First-principles data

crystal	case	method	remark	formation energy with H2O(g) and H2(g) as reference states [eV]
atomic O adsorbed on Ru(0001) precovered with 1.3 chd per nm²	1.59 nm² cell, chd: 1,3-cyclohexadiene	RPBE//rev-vdW-DF2	the same calculation in rev-vdW-DF2 missed its lab check on clean surfaces; the search may have missed a lower arrangement of the layer	-0.19